Simulation summary

GaNiPt4 (Cmmm, No. 65), (010) face, 11.1 Å thick film; PET-OMat-S (machine-learned potential); surface energy: 1.60 J/m²
CaRuFeP2 (I-4m2), As substituting for P, 1 in 10; GGA-PBEsol; density of states within about 0.4 eV of the Fermi level: 0.448 states/eV per atom
CuNiSr2P2 (P-6m2, No. 187); GGA-PBEsol; lowest optical phonon at the zone centre (negative if imaginary): 95.38 cm⁻¹
Rh3IrMg4 (R-3m, No. 166), (10-10) face, 3.8 Å thick film; GGA-PBEsol; density of states within about 0.2 eV of the Fermi level: 0.965 states/eV per atom
Ni2PtMn (I-4m2, No. 119), Cu incorporated on the Pt sublattice, 1-in-8 replacement; GGA-PBEsol; density of states within about 0.4 eV of the Fermi level: 1.207 states/eV per atom; net spin moment of the cell: 0.089 μB; largest spin moment on one atom: 3.123 μB
BiNbO4 (Cmc21), (110) surface, 3.8 Å film; r²SCAN; electron affinity: 3.74 eV
Cd2Si2P3As (C2); DFT-LDA (remark: doubtful: it includes the strain energy of another functional's geometry); formation energy: -0.17 eV per atom
MnPbAg2Cl6 (R-3, No. 148); r²SCAN; volume: 26.0 Å³ per atom
RuTa2Si2 (C2/m, No. 12), Nb incorporated on the Ta sublattice (10-fold site), 1-in-12 replacement; HSE; density of states within about 0.4 eV of the Fermi level: 0.334 states/eV per atom
BeK4P2 (R-3m, No. 166), (11-20) face, 13.8 Å thick film; HSE; ionization potential: 2.99 eV
Al3Ga2O8 (C2/m, No. 12), (100) face, 4.5 Å thick film; r²SCAN; surface energy: 1.25 J/m²
AgBaSF (P4/nmm, No. 129), (100) face, 8.4 Å thick film; GGA-PBEsol; surface energy: 0.63 J/m²
TiZn2Cu4GeS8 (Pm, No. 6); PET-OMAD-S (machine-learned potential); transverse speed of sound in a polycrystal: 2.574 km/s; elastic Debye temperature: 327.1 K
MoTiTe4 (P-3m1, No. 164), As incorporated on the Te sublattice (site 1 of 4), 1-in-24 replacement; HSE (remark: doubtful: it includes the strain energy of another functional's geometry); substitution energy: 0.79 eV
Hg2MgTe3 (Cc, No. 9), (010) face, 13.7 Å thick film; HISS; electron affinity: 3.98 eV
Cu3Ag, (110) thin film, approximately 8 Å thick, {100} in cubic notation, with rhodium replacing the outermost silver; GGA-PBEsol; work function: 4.83 eV
TaZr5Hf2N8 (P1, No. 1), O incorporated on the N sublattice (site 8 of 8), 1-in-16 replacement; r²SCAN; lattice constant a: 3.143 Å; lattice constant b: 6.318 Å; lattice constant c: 9.972 Å; mean distance from the doped site to its 6 nearest neighbours: 2.317 Å; change in volume per atom: -0.013 %
Au3Ni (I4/mmm, No. 139); r2SCAN+rVV10; density of states within about 0.4 eV of the Fermi level: 0.703 states/eV per atom
Al4CoTi (Amm2, No. 38), (010) face, 3.9 Å thick film; HSE (remark: doubtful: it includes the strain energy of another functional's geometry); surface energy: 1.58 J/m²
Gd2Si2O7 (C2/m, No. 12); PBEsol+U; largest spin moment on one atom: 6.847 μB
Fr2KCl3 (P-3m1); SG4; elastic constant C44: 9.98 GPa; Poisson's ratio (Hill average): 0.289; longitudinal speed of sound in a polycrystal: 2.291 km/s; transverse speed of sound in a polycrystal: 1.247 km/s; elastic Debye temperature: 121.2 K
antifluorite Mg2Ge; PBEsol+D3(BJ) (remark: doubtful: the gap is so narrow that the bands may be crossed or inverted); computed band gap: 0.06 eV [lab value: band gap 0.57 eV (CaF2 type, indirect, optical)]
Ni4Ti3 (R-3, No. 148), Na incorporated on the Ni sublattice (14-fold site), 1-in-16 replacement; GGA-PBEsol; substitution energy: 2.82 eV
Ti3C (Immm, No. 71), (010) face, 12.5 Å thick film; HSE; density of states within about 0.2 eV of the Fermi level: 0.564 states/eV per atom